DFT results

With GGA-PBEsol, we obtain for a strontium atom occupying an indium lattice site (Sr<sub>In</sub>) in cubic In<sub>2</sub>O<sub>3</sub> (In position of site symmetry S<sub>6</sub>, defect charge -1) a distance from Sr to O (the 6 nearest O) of 2.41 Å and a stretching force constant between Sr and O (the 6 nearest O) of 3.4 eV/Å².
With HSE, we obtain for a strontium atom occupying an aluminum lattice site (Sr<sub>Al</sub>) in alpha-Al<sub>2</sub>O<sub>3</sub> (q = -1, Sr displaced from the lattice site after relaxation) a distance from Sr to O (the 3 nearest O among the neighbors of Sr and of its starting site) of 2.13 Å, a stretching force constant between Sr and O (the 3 nearest O among the neighbors of Sr and of its starting site) of 14.6 eV/Å², a distance from Sr to O (the 4th to 6th nearest O among the neighbors of Sr and of its starting site) of 2.44 Å and a stretching force constant between Sr and O (the 4th to 6th nearest O among the neighbors of Sr and of its starting site) of 2.9 eV/Å².